* a-SiO2 with an OH site density of 4.1 sites/nm², B2H6 adsorbed, lateral cell area: 1.45 nm²: HSE06-D3(BJ)//r2SCAN+rVV10 (remark: not checked against measurements; one patch of a glass that a learned potential made; the slab has a lower form) non-dissociative adsorption energy (negative if bound) -0.44 eV